First-principles data

r2SCAN run on TiB2 (space group P6/mmm), F trapped at a vacancy of B, F next to 3 Ti and 4 B finished: F vibrational energy ħω (lowest of three modes, frozen host lattice) = 45 meV, second-lowest of the three local vibrational mode energies of F (host atoms fixed) = 65 meV, highest of the three localised-mode energies of fluorine (frozen host) = 65 meV